First-principles data

According to rev-vdW-DF2, the band of the antisymmetric Mo-O stretch of O bonded to Mo (one mode per cell) at the reacting site after the step O-H* + MoO2Cl2 → O-MoO2Cl* + HCl on TiN(111) with 1 ML O in the next-layer N positions and H on one third of the O (0.9 nm² supercell) (remark: such values missed their lab check in r2SCAN+rVV10; an idealized termination; the product may have lower forms) has a band position (harmonic approximation) of 925 cm^-1.

According to r²SCAN+rVV10 on r²SCAN geometries, Rh interstitial in a-Na$_{2}$Si$_{2}$O$_{5}$ (total charge 0, sample mean over the set of cells) (remark: not checked against measurements; a learned potential made the glass) has a barrier for 10 Å migration out of its deepest site of 1.64 eV.

At the rev-vdW-DF2//r²SCAN+rVV10 level, the reaction Zn-O-H* + TiCl4 → Zn-O-TiCl3* + HCl (next cycle's ligand exchange; following O-H* + ZnMe2 → O-ZnMe* + CH4 and then O-ZnMe* + H2O → O-Zn(OH)* + CH4; the grafted Zn is bonded to one O and one OH of the surface) on α-cristobalite SiO2(101) with 4.9 single silanols per nm² (1.63 nm² cell) (remark: not checked against measurements) shows a reaction energy at the best site found, after byproduct desorption and relative to the separated reactants of -0.49 eV.

At the HISS level, substitutional mercury on the gallium site in GaP (total magnetic moment 1 μB for q = 0 and 0 μB for q = -1) (remark: such values missed their lab check) shows a vertical emission energy for radiative capture of an electron by the defect in charge state 0 of 2.15 eV and a vertical valence-band-to-defect transition energy, initial charge 0 of 0.39 eV.

At the r²SCAN+rVV10 level, the band of the bend of CH bonded to two C and Ru (the 6th highest in wavenumber of 6 such; 3 modes per cell) at the reacting site before the step C5H5* → C5H4* + H* (earlier: Cp is adsorbed alone) on pristine Ru(0001) slab (1.0 nm² supercell) (remark: not checked against measurements) shows an IR intensity per cell with the field normal to the surface of 16 km/mol.

At the detailed balance with unit sticking on r²SCAN+rVV10//rev-vdW-DF2 level, TiCpCl3 adsorbed on Si/Ti-terminated Ti5Si3(0001) (remark: the same calculation in rev-vdW-DF2 missed its lab check on binding energies; run without spin, with rev-vdW-DF2's change with spin added; the program warned about an electronic state) shows a log₁₀ of the desorption rate coefficient in s⁻¹ at 200 °C of -9.5, a log₁₀ of the desorption rate coefficient in s⁻¹ at 300 °C of -4.7 and a log₁₀ of the desorption rate coefficient in s⁻¹ at 400 °C of -1.4.

According to PBEsol ΔSCF on r²SCAN+rVV10 geometries, a C atom (bonded to O and 2 C) of intact adsorbed hexafluoroacetylacetone (enol) on clean (101)-oriented anatase-type TiO$_{2}$ surface (coverage 0.86 × 10¹⁴ cm⁻²) (remark: not checked against measurements; at best metastable, as a reacted form is lower) has a C 1s core-electron binding energy (CEBE) shift relative to C attached to O and 2 C in hexafluoroacetylacetone vapor, with heavy neighbors 1.23, 1.43 and 1.54 Å away of -2.46 eV.

At the r2SCAN meta-GGA level, substitutional nitrogen on the oxygen site adjacent to a vacant scandium site in C-type Sc$_{2}$O$_{3}$ (most stable geometry for each charge state) (remark: not checked against measurements) shows a (+2/+1) thermodynamic transition level above the valence band edge of 1.47 eV, a pressure derivative of the (+2/+1) level position above the valence-band maximum of -21 meV/GPa and a pressure coefficient of the energy separation from the (+2/+1) level up to the CBM of 29 meV/GPa.

At the r2SCAN meta-GGA level, cleavage on the (100) plane of HfSi2 (Cmcm) (C49 structure, axes c < a < b) (remark: this method missed its lab check; r2SCAN probably overstates the clean faces' magnetism; leaves out plastic flow and lattice trapping) shows an ideally brittle (Griffith) mode I toughness, minimised over crack front orientation of 0.97 MPa m^0.5 and a maximum Griffith mode-I fracture toughness over crack-front directions of 1.01 MPa m^0.5.

According to HSE06-D3//r²SCAN+rVV10, acetic acid adsorbed on bare tetragonal SrTiO3(001), SrO-ended (coverage 0.83 per nm², reacted: split into C2H3O2 (on Sr) and H (on O), 1 O-H bond opened) (remark: the real surface's reconstruction is left out; other products may be lower) has a reaction energy for chemisorption from the gas, with reaction at the surface (negative = exothermic) of -2.72 eV.

According to r2SCAN meta-GGA, F on O's site in amorphous In-Ga-Zn oxide (In:Ga:Zn = 5:1:3) (at an O site originally bonded to Zn at 1.99 Å, In at 2.05 Å, In at 2.09 Å) (remark: a learned potential made the glass; not checked against measurements; one site in one model) has a Fermi level, counted upwards from the conduction band minimum, at which the ion takes two electrons and parts into a neutral O vacancy and a distant ion (charge +1) of 0.65 eV.

According to TASK on r²SCAN geometries, titanium-doped 4H-SiC (P6_3mc) containing 3.0×10²¹ cm⁻³ of substitutional Ti_C (6.25% of that sublattice) (neutral dopant in a periodic supercell, quasi-cubic site with 4 Si neighbors, undoped r2SCAN lattice parameters, C$_{s}$ site symmetry, without SOC) (remark: not checked against measurements; the structure may be peculiar to so small a cell) has a theoretical mean energy of the lowest Ti d level in the gap (above the valence band edge) of 0.920 eV, a theoretical bottom of the lowest Ti d level in the gap (above the valence band edge) of 0.52 eV, a theoretical top of the lowest Ti d level in the gap (above the valence band edge) of 1.23 eV, a filling of the lowest Ti d level in the gap of 100 % and a share on Ti of the lowest Ti d level in the gap of 37 %.

At the PBEsol on r²SCAN+rVV10 geometries level, the short-circuited Ru(0001)/Pca2_1-HfO$_{2}$(111)/Ru(0001) heterostructure (6 cation planes thick, hcp Ru strained to fit the film, abrupt single-domain model, polarization counted from cubic fluorite, polarized from bottom to top, with one O vacancy just under cation plane 6 from the bottom (by its place in the cubic fluorite), on a site that is threefold in the bulk, one per 45 Å², neutral cell) (remark: not checked against measurements) shows a vacancy formation energy E$_{f}$ (O$_{2}$ reference at 0 K, no correction) of 4.82 eV.

At the LAK on r²SCAN geometries level, an O atom (bonded to 1 In and 2 Ga; 3.04 Å from the defect) at an O vacancy holding two H (charge +2; as one H on metal and a hydroxyl; the missing O was bonded to 2 Ga and 1 Zn; nearest metals Ga at 1.6 Å, Zn at 2.7 Å, Ga at 2.8 Å, Ga at 2.8 Å and Ga at 3.1 Å) in amorphous 1:2:1 indium-gallium-zinc oxide (remark: such values missed their lab check; a learned potential made the glass) shows a nuclear quadrupole coupling constant C_Q of ¹⁷O of -3.05 MHz.

At the DFT (PBEsol) level, interstitial Zn in alpha-Ga2O3 (R-3c) (charge +2) shows a smallest eigenvalue of the on-site force-constant matrix of Zn of 10.5 eV/Å², an intermediate principal on-site spring constant k$_{mid}$ of zinc of 10.5 eV/Å² and a Zn self-force constant along the stiffest principal axis of 21.4 eV/Å².

According to r2SCAN meta-GGA, Ti replacing Ni at the Σ5 (310) symmetric tilt boundary about [001] in fluorite-structured NiSi$_{2}$ (Γ = 1/0.92 atoms/nm²) (remark: not checked against measurements; may depend strongly on the coverage; the fracture surfaces are metastable; the cut leaves faces that lie above the crystal's plain ones) has a Rice-Wang change in work of separation per solute atom, solute left in its as-cleaved position (negative if embrittling) of 0.46 eV, a work of separation with solute minus that without, per area (solute not moved to another surface site after cleavage) of 0.08 J/m2 and a free-surface segregation energy from its most stable form, off the lattice sites beside an empty Ni site, in bulk NiSi2 (negative if bound) (solute left where the cleavage finds it) of -1.65 eV.